Within rVV10, C9H11ClN2O (P-1, #2) (remark: doubtful) is found to have a hole mass (harmonic mean over directions) of 1.806 m_e.